Ru3Ta8Zn (#123) / WC / electronic DOS in a window of about ±0.4 eV centered on the Fermi energy 0.759 states/eV per atom
Y4Au3Zn (P4/mmm), -1% biaxial strain in the (001) plane / r2SCAN / electronic DOS in a window of about ±0.2 eV centered on the Fermi energy 0.553 states/eV per atom / E(ε) − E(0) 1.945 meV/atom / direction-averaged in-plane stress σip (positive for tension) -1.395 GPa
NbSe7Sn3Te (#156) / HSE06+D3(BJ) (remark: doubtful: it includes the strain energy of another functional's geometry) / ΔEf -0.28 eV/atom
Br6CaPbRb2 (#225) / PET-OMAD-S (machine-learned potential) (remark: without LO-TO splitting) / highest phonon wavenumber at q = 0 (without LO–TO splitting) 202 cm⁻¹
Mg3BN3 (P4/mmm), +2% biaxial strain in the (001) plane, other dimensions held / PBEsol (remark: doubtful: the gap is so narrow that the bands may be crossed or inverted) / calculated VBM–CBM gap 0.04 eV
AlLa2MnSe6 (#225) / revTPSS (remark: doubtful: it includes the strain energy of another functional's geometry) / ΔEf -1.15 eV/atom
Ag2CoCu (#123) / BEEF-vdW / bulk modulus K 102 GPa
B2GaIn2N5 (#8) / r2SCAN / average distance from the Ga site to its 4 nearest neighbors 1.933 Å
CuAu-type NiPt, -1.2% equibiaxial strain in (100) / HSE06 / magnetic moment 0.73 μ_B/atom; vs lab value: unstrained NiPt (disordered, Fm-3m): saturation moment per atom = 0.25 μB (disordered, vibrating sample magnetometer)
ScPdLiAl (I-4m2) / r2SCAN / ΔEf -0.69 eV/atom
C16H8S3 (P212121) / PBE0-1/3 / calculated VBM–CBM gap 4.83 eV
BiScSe3 (#2), in the ScBiS3 lattice / PBEsol / direction-averaged hole mass mh (harmonic mean) 0.379 m₀